Simulation summary

GGA-PBE predicts that a Pb₅S₄Se(11-20) slab [R-3m, rhombohedral] (slab thickness = 6.4 Å) has a valence band maximum below the vacuum level of 4.27 eV.